Compound, System, Theory, Remark, Result
gaseous Ta(NMe2), name: (dimethylamido)tantalum, ωB97M-V//ωB97X-D3(BJ), -, Ta 5d share of the extra electron's orbital in the relaxed anion 98 %; root-mean-square radius of the extra electron's orbital in the relaxed anion 1.5 Å
gaseous TaMe, name: methyltantalum, ωB97M-V//ωB97X-D3(BJ), -, Ta 5d share of the extra electron's orbital in the relaxed anion 93 %; share of the extra electron's orbital in the relaxed anion that lies outside the free atoms' occupied shells 5 %; root-mean-square radius of the extra electron's orbital in the relaxed anion 1.6 Å
gaseous Ta(O)Me3, name: trimethyloxotantalum, ωB97M-V//ωB97X-D3(BJ), -, Ta 5d share of the extra electron's orbital in the relaxed anion 73 %; H 1s share of the extra electron's orbital in the relaxed anion 8 %; Ta 6s share of the extra electron's orbital in the relaxed anion 7 %; C 2p share of the extra electron's orbital in the relaxed anion 4 %; share of the extra electron's orbital in the relaxed anion that lies outside the free atoms' occupied shells 5 %; root-mean-square radius of the extra electron's orbital in the relaxed anion 1.8 Å
gaseous Ta(NtBu)Br2, name: dibromo(tert-butylimido)tantalum, ωB97M-V//ωB97X-D3(BJ), a ground state's spin is unsure; spin-contaminated, Ta 5d share of the extra electron's orbital in the relaxed anion 65 %; Ta 6s share of the extra electron's orbital in the relaxed anion 31 %; root-mean-square radius of the extra electron's orbital in the relaxed anion 1.8 Å
gaseous TaOI2, name: diiodooxotantalum, ωB97M-V//ωB97X-D3(BJ), a ground state's spin is unsure, Ta 5d share of the extra electron's orbital in the relaxed anion 80 %; I 5p share of the extra electron's orbital in the relaxed anion 16 %; share of the extra electron's orbital in the relaxed anion that lies outside the free atoms' occupied shells 4 %; root-mean-square radius of the extra electron's orbital in the relaxed anion 1.8 Å
gaseous TaH2F2, name: difluorodihydridotantalum, ωB97M-V//ωB97X-D3(BJ), a ground state's spin is unsure, Ta 5d share of the extra electron's orbital in the relaxed anion 77 %; Ta 6s share of the extra electron's orbital in the relaxed anion 20 %; root-mean-square radius of the extra electron's orbital in the relaxed anion 1.7 Å
gaseous TaO2Br, name: bromodioxotantalum, ωB97M-V//ωB97X-D3(BJ), -, Ta 5d share of the extra electron's orbital in the relaxed anion 51 %; Ta 6s share of the extra electron's orbital in the relaxed anion 37 %; O 2p share of the extra electron's orbital in the relaxed anion 4 %; share of the extra electron's orbital in the relaxed anion that lies outside the free atoms' occupied shells 6 %; root-mean-square radius of the extra electron's orbital in the relaxed anion 1.6 Å
gaseous TaCl4(dmae), name: tetrachloro(2-dimethylaminoethoxo)tantalum, ωB97M-V//ωB97X-D3(BJ), -, Ta 5d share of the extra electron's orbital in the relaxed anion 72 %; Cl 3p share of the extra electron's orbital in the relaxed anion 21 %; share of the extra electron's orbital in the relaxed anion that lies outside the free atoms' occupied shells 7 %; root-mean-square radius of the extra electron's orbital in the relaxed anion 1.7 Å
gaseous TaF5(AsH3), name: (arsine)pentafluorotantalum, ωB97M-V//ωB97X-D3(BJ), -, Ta 5d share of the extra electron's orbital in the relaxed anion 64 %; F 2p share of the extra electron's orbital in the relaxed anion 18 %; H 1s share of the extra electron's orbital in the relaxed anion 6 %; share of the extra electron's orbital in the relaxed anion that lies outside the free atoms' occupied shells 10 %; root-mean-square radius of the extra electron's orbital in the relaxed anion 1.7 Å
gaseous TaH2Cl, name: chlorodihydridotantalum, ωB97M-V//ωB97X-D3(BJ), a ground state's spin is unsure, Ta 5d share of the extra electron's orbital in the relaxed anion 89 %; Cl 3p share of the extra electron's orbital in the relaxed anion 6 %; share of the extra electron's orbital in the relaxed anion that lies outside the free atoms' occupied shells 5 %; root-mean-square radius of the extra electron's orbital in the relaxed anion 1.5 Å